DFT (r2SCAN) run on Cu [Fm-3m], tensile axis ∥ [100], all other σ_ij = 0 (remark: past the first instability in r2SCAN) finished: distance between the Cu-Cu neighbours that the load stretches most (at 25% tensile strain) = 2.799 Å, distance between the Cu-Cu neighbours that the load stretches most (at 25.6% tensile strain) = 2.807 Å, distance between the Cu-Cu neighbours that the load stretches most (at 26.2% tensile strain) = 2.816 Å, distance between the Cu-Cu neighbours that the load stretches most (at 27.5% tensile strain) = 2.833 Å, distance between the Cu-Cu neighbours that the load stretches most (at 30% tensile strain) = 2.867 Å, distance between the Cu-Cu neighbours that the load stretches most (at 32.5% tensile strain) = 2.901 Å